According to DFT (r2SCAN), the Ta_Zr–Cl_O pair in monoclinic zirconia (space group P21/c) (charge -2, on the O site with 3 Zr at 2.05 to 2.16 Å, atom: Cl with 3 Zr at 2.44 to 3.31 Å, 1 Ta at 2.46 Å and 8 O at 2.66 to 3.13 Å, part of the defect) has a net Bader charge on Cl in the ground state of -0.70 e. At the r2SCAN on r2SCAN+rVV10 geometries level, a Cl atom (bonded to W, and to 3 Mo of the surface) of intact adsorbed WCl5 on Mo(110), with half a layer of O in threefold hollows (2×1) (coverage 0.89 per nm²) (remark: partly dissociated, with a bond stretched by over 18%; at best metastable, as a reacted form is lower) shows a net Bader charge of the chlorine atom in the ground state of -0.59 e, a Cl Bader charge (core-hole state, incl. hole charge) of -0.07 e and a core-hole-induced increase in the adsorbate's Bader electron count (overestimates CT) of 0.59. At the r2SCAN on r2SCAN+rVV10 geometries level, a Cl atom (bonded to 3 Co of the surface) of reacted WOCl4 (split into Cl3OW (on Co) and Cl (on Co)) on adsorbate-free Co(0001) (coverage 1.19 per nm²) (remark: other products may be lower) shows a net Bader charge of the chlorine atom in the ground state of -0.53 e, a Cl Bader charge (core-hole state, incl. hole charge) of -0.03 e and a core-hole-induced increase in the adsorbate's Bader electron count (overestimates CT) of 0.61. At the r2SCAN on r2SCAN+rVV10 geometries level, a Cl atom (bonded to Si; accepting an H bond from O; one of 2 alike) of intact adsorbed SiCl2 on (101) surface of α-cristobalite SiO2 bearing 2.4 trimethylsiloxy and 2.4 OH groups per square nanometer (coverage 0.61 per nm²) (remark: one of several forms of this termination; at best metastable, as a reacted form is lower) shows a net Bader charge of the chlorine atom in the ground state of -0.76 e, a Cl Bader charge (core-hole state, incl. hole charge) of -0.01 e and a core-hole-induced increase in the adsorbate's Bader electron count (overestimates CT) of 0.14.